Simulation summary

strontium fluoride in Fm3̄m, cubic, brittle cleavage parallel to the (211) crystallographic plane, CaF2 prototype, layer spacing at the cut 1.18 Å, each side ending in a mixed Sr/F plane | r2SCAN | traction at a rigid opening displacement of 1.05 Å 10.7 GPa | traction at a rigid opening displacement of 1.4 Å 8.57 GPa | traction at a rigid opening displacement of 1.9 Å 5.84 GPa | traction at a rigid opening displacement of 2.6 Å 3.19 GPa | traction at a rigid opening displacement of 3.6 Å 1.35 GPa
metallic rhodium in Fm3̄m, cubic, brittle cleavage along a (111) sheet of Sc solutes occupying Rh lattice sites, scandium sheet concentration 4.0/nm², equivalent to 1 in every 4 primitive planar cells, neutral supercell, split at an interlayer distance of 2.19 Å | r2SCAN (remark: r2SCAN probably overstates the clean faces' magnetism) | traction at a rigid opening displacement of 0.25 Å 26.7 GPa | traction at a rigid opening displacement of 0.45 Å 32.1 GPa | traction at a rigid opening displacement of 0.5 Å 32.2 GPa | traction at a rigid opening displacement of 0.65 Å 31.1 GPa | traction at a rigid opening displacement of 0.9 Å 26.2 GPa | traction at a rigid opening displacement of 1.4 Å 15.4 GPa